Calculations on ZrAuZn₄ (P6/mmm, No. 191) with DFT (r2SCAN) yield a lattice constant a of 4.283 angstrom, a lattice constant c of 6.026 angstrom, a mass density of 9.534 g/cm³ and an average nearest-neighbor distance ⟨dNN⟩ of 2.614 angstrom.
Calculations on TaIrRhZn (I4̄m2, No. 119) (uniaxial strain ∥ [001]: +1.5%) with OFR2 yield a density of states within about 0.2 eV of the Fermi energy of 0.314 states/eV per atom, an average electron speed at the Fermi level of 6.984 10⁵ m/s, a strain energy per atom of 1.891 meV per atom and a longitudinal stress in uniaxial tension (+) or compression (−) of 2.504 GPa.
Calculations on Zr₄AsC₂S (P6̄m2, No. 187) with DFT (PBEsol) yield a ΔHf of -1.3 eV per atom.
With r2SCAN+D3(BJ)-ATM, we obtain for SrZrBi₂O₈ (C2/m, No. 12) a lowest zone-center optical phonon frequency (negative if imaginary) of 54.17 1/cm.